Computed values

In2GaP2As in Cm, monoclinic
functional: DFT (r2SCAN)
lowest Γ-point phonon frequency excluding acoustic modes (imaginary reported as negative): 62.58 cm-1
mean phonon thermal conductivity κ_ph at a temperature of 300 K: 25.01 W/m·K
mean phonon thermal conductivity κ_ph at 300 K, excluding phonon-isotope scattering: 25.20 W/m·K

AtCl3 in Cmc21
functional: rVV10
lowest Γ-point phonon frequency excluding acoustic modes (imaginary reported as negative): 39.19 cm-1